DFT results

RbLiTa₂O₆ [P4/mmm, no. 123] by SevenNet-l3i5 (machine-learned potential) => ΔHf -2.56 eV atom⁻¹
TiPt₃Al₈ [C222, no. 21] by EAM (force field) (remark: doubtful: it relaxed to a cell whose proportions differ from the given one's by over 8%) => atomic volume 17.5 Å^3/atom